Computed values

| crystal | space group | case | theory | remark | result |
|---|---|---|---|---|---|
| NSc₂ | I4₁/amd | - | r2SCAN+rVV10 | doubtful: it includes the strain energy of another functional's geometry | formation energy per atom -1.47 eV atom⁻¹ |
| PdPt₅Zn₂ | Pbam | neutral missing Pt atom (site 2 of 3), 32-atom cell | DFT-r2SCAN | - | mean outward NN displacement Δr around the defect -0.057 Å; largest displacement magnitude among host-lattice atoms 0.091 Å |
| delafossite O₂PdRh | - | - | BEEF-vdW | - | N(E) within ~0.4 eV of EF 0.279 states/eV per atom |
| Bi₃Ga₃Y₁₀ | P-62m | - | DFT-r2SCAN | - | a-axis length 8.836 Å; c 6.586 Å |